formula; symmetry; theory; density [g/cm³]; energy above competing phases [meV/atom]; cohesive energy [eV/atom]; states at Fermi level [per eV per atom]
ZnSiO₂; No. 187; DFT (r2SCAN); 3.06; 117; 5.10; 0.08